Calculations on RbCaP3O9 [P-6c2, No. 188] with r²SCAN yield a principal component of the electric field gradient at the rubidium site of 4.04 ×10²¹ V/m², an asymmetry parameter η of the Rb EFG tensor of 0.00, a magnitude of CQ(Rb) of 13.0 MHz, a highest zero-field quadrupole resonance frequency of the Rb nuclei of 6.52 MHz, a principal component of the electric field gradient at the calcium site of -0.85 ×10²¹ V/m² and an asymmetry parameter η of the Ca EFG tensor of 0.00.
Calculations on Na2Ga2Te3 [C2/m, No. 12] with r2SCAN+rVV10 yield an effective mass of holes at 11° to the ab-plane normal of 0.38 mₑ, a b-axis hole effective mass of 2.0 mₑ and an effective mass of holes at 11° to the a-axis of 2.2 mₑ.